DFT results

According to HSE06 hybrid DFT, Na₃TaO₄ (C2/m, #12) has a theoretical least direct gap of 6.38 eV and a density of 5.31 g/cm³.

According to HSE06 hybrid DFT, Ge(OH)F (P2₁2₁2₁, #19) has a theoretical least direct gap of 4.41 eV.

According to HSE06 hybrid DFT, Li2Th(CN2)3 (R-3c) has a theoretical least direct gap of 5.04 eV.

At the HSE06 hybrid DFT level, K₂CdGe₂F₁₂ (P4̄, #81) shows a theoretical least direct gap of 7.65 eV.